crystal & space group & system & theory & remark & surface formation energy [J m⁻²] \\
\hline
Ca4Al6O12(O2) & Fmm2 & (010) surface & r²SCAN & may be polar & 1.56 \\